Computed values

| formula | case | theory | Ca(center)–I(ligand) distance [angstrom] | bond angle ∠(I–Ca–I) [degrees] |
|---|---|---|---|---|
| gaseous CaI2⁻ | doublet, anion of: calcium diiodide | ωB97X-D3(BJ) | 2.876 | 120 |